First-principles data

According to r²SCAN+rVV10, Sr$_4$Au$_7$ (P2/m, no. 10) has a formation energy of -0.72 eV atom⁻¹.
According to r2SCAN, Hg$_2$CdZnS$_4$ (P222$_1$, no. 17) has a formation energy of -0.54 eV atom⁻¹.